Calculated properties

- Au5Ag6Cu [Immm]: vdW-DF2 density of states within about 0.4 eV of the Fermi level 0.267 states/eV per atom
- Ni3Si4Ti2 (110) [Cmce, orthorhombic], 9.4 Å film: r²SCAN+rVV10 work function 4.71 eV
- Cd2SSe4TeZn4 [Cm, monoclinic]: HSE06 density 5.237 g/cm³, mean distance to the nearest neighbour 2.482 Å, lattice constant a 21.63 Å, lattice constant b 4.156 Å, lattice constant c 7.195 Å, β of the conventional cell 109.4 °
- GaN, thin film exposing the (110) face, about 8 Å thick, with Al for the outermost Ga: HSE06 (remark: doubtful) theoretical smallest direct gap 1.052 eV
- Hg4O8SrZn3 [R-3m, rhombohedral]: r²SCAN formation energy -1.12 eV per atom
- Ca2MgAu3Al4 [C222], Pb substituting for Al (site 1 of 3), 1 in 12: OFR2 (remark: doubtful: it includes the strain energy of another functional's geometry) substitution energy 1.19 eV
- TaRe3S4Te4 [R3m], Sb substituting for Te (next to 3 Re), 1 in 16: BEEF-vdW density of states within about 0.4 eV of the Fermi level 0.430 states/eV per atom
- Al3In4P7 [R3m, rhombohedral], neutral aluminum self-interstitial (Al_i), 42-atom cell, from the pure elements: r²SCAN formation energy 3.52 eV
- CaPtZn3 (110) [Cmcm, orthorhombic], 20.5 Å film: r²SCAN work function 3.95 eV
- Nb3Ti [Fm-3m, cubic], substitutional zirconium impurity at the titanium site (Zr_Ti), 1 in 8: HSE06 substitution energy 0.12 eV
- AlAs3BGa [Pm, monoclinic]: HSE06 volume 19.5 Å³ per atom
- MgSc2Sn2 [P4/mbm, tetragonal]: PET-OMat-S (machine-learned potential) formation energy -0.50 eV per atom
- AuNiSbSn (11-20) [P3m1, trigonal], 8.2 Å film: HSE06 (remark: doubtful: it includes the strain energy of another functional's geometry) surface energy 0.86 J/m²
- HgSSeZn [R3m, rhombohedral]: HSE06 theoretical smallest direct gap 0.749 eV
- W2SeTe3 [Cm]: optB88-vdW theoretical band gap 0.86 eV
- MnCo5Zn2 [I4/mmm]: r²SCAN volume 11.6 Å³ per atom
- AlMg2Pd5 [Pbam, orthorhombic], substitutional lead impurity at the magnesium site (Pb_Mg), 1 in 8: r²SCAN substitution energy 1.47 eV
- In6AlP6As [R3m], neutral In vacancy (site 4 of 6), 42-atom cell, from the pure elements: r²SCAN formation energy 4.53 eV
- InIr2SiSr2 [P4mm, tetragonal]: r²SCAN+SOC density of states within about 0.4 eV of the Fermi level 0.443 states/eV per atom
- HfSi, thin film exposing the (001) face, about 8 Å thick, with Pt for the outermost Hf: PBEsol work function 4.89 eV
- Al4InP5 (100) [I-4, tetragonal], 17.5 Å film: HISS theoretical smallest direct gap 1.678 eV
- Ge2SeTe [Pmc21, orthorhombic], isolated sheet, 3 layers: GW (G₀W₀@r²SCAN) (remark: doubtful: the cells may differ in a second way, such as a distortion that only some of them made, so their differences needn't come from the stated change) theoretical band gap 0.60 eV
- tetradymite-type Sb2SeTe2, substitutional palladium impurity at the antimony site (Pd_Sb), 1 in 14: r²SCAN+rVV10 lattice constant a 4.172 Å, lattice constant c 30.09 Å, mean distance from the doped site to its 6 nearest neighbours 2.732 Å, change in volume per atom -2.999 %
- perovskite CaH3Rb: HSE06 Poisson's ratio (Hill average) 0.185, longitudinal speed of sound in a polycrystal 4.737 km/s, transverse speed of sound in a polycrystal 2.944 km/s, elastic Debye temperature 364.8 K